First-principles data

Calculations on Ni2CuSn [#119] with GGA-PBEsol yield an elastic Debye temperature of 328.1 K.
With HSEsol+SOC, we obtain for orthorhombic IrSi a calculated band gap of 0.0 eV.
Calculations on Y2RuSi [P4/mmm] with GGA-PBEsol yield a lowest optical phonon at the zone centre (negative if imaginary) of 107.6 cm⁻¹.
With GGA-PBEsol, we obtain for RbVCl6 [#148] (remark: doubtful) a static dielectric constant of 15.